Computed values

| crystal | case | theory | remark | stable charge with the Fermi level at the VBM of monolayer MoS2 [e] | stable charge with the Fermi level at the CBM of monolayer MoS2 [e] |
|---|---|---|---|---|---|
| near-interface O dangling bond back-bonded to two Hf for amorphous HfO2 on monolayer MoS2 | 1.2 Å into the amorphous HfO2 from interface 1 | HISS | one site in one model; shallow levels aren't counted | 0.00 | -1 |